formula & space group & system & theory & remark & result \\
\hline
amorphous oxide with a metal composition of In:Ga:Zn = 1:1:2 & - & O atom (bonded to 2 Ga and 1 Zn; 2.95 Å from the defect) at an O vacancy holding one H (charge -1; as H on metal; the missing O was bonded to 1 In, 1 Ga and 1 Zn; nearest metals Ga at 1.7 Å, In at 2.2 Å, Zn at 2.4 Å, Zn at 3.1 Å and Zn at 3.2 Å) & HSE06 on r2SCAN geometries & such values missed their lab check; a learned potential made the glass; it may ionize in a larger cell; metals trap two of the electrons, and in HSE06 such forms are almost never as stable as charge +1 & ¹⁷O quadrupole coupling C_Q (eQV_zz/h) 4.58 MHz \\
bare tetragonal W2N(001), of the β-Mo2N type & - & ordered monolayer of the amine C8H19N (R-NH2 → RNH2*, R = octyl), 3.64 molecules per nm², 2 per cell & rev-vdW-DF2 & not checked against measurements & work function of the bare surface 4.23 eV \\
alpha-Al2O3 & R-3c & Y on Al's site next to Y on Al's site, charge +1, spin 1/2, about C1 symmetry, nucleus: Y with 8 O at 2.07 to 3.00 Å, part of the defect, 4.12 Å from the atom with the most spin & r2SCAN on HSE06 geometries & the isotropic part lacks core polarization & isotropic hyperfine constant a of yttrium-89 -9.47 MHz; axial component b of the ⁸⁹Y hyperfine tensor (where A∥ = a + 2b) -5.20 MHz \\
amorphous oxide with a metal composition of In:Ga:Zn = 1:3:6 & - & metal with a share of the trapped electrons at an O vacancy holding one H (charge -1; with two electrons trapped on metals) & r2SCAN ΔSCF & not checked against measurements; a learned potential made the glass; most sites may ionize in a larger cell; some sites aren't minima in HSE06; some sites include a lasting rearrangement of the glass; most sites are probably less stable than at charge +1 & In 3d ΔBE spread (1σ over the 8 selected sites that are In) 0.30 eV \\